freestanding ZrO$_{2}$ membrane with (100) faces and 6 cation layers, derived from the polar oIII polymorph (Pca2_1), polar axis c, 1×2 cell, bare, doped with 1 Ge for Zr per 51 Å² cell, dopants in the middle layers | r²SCAN+rVV10 (remark: not checked against measurements; includes the doped film's leaving its phase) | average effective coordination number of Ge 4.0 | average bond length d$_{avg}$ at the Ge site 1.787 Å | average Bader charge of Ge 2.45 e | mean Δ(bond vector) far from dopants 0.27 Å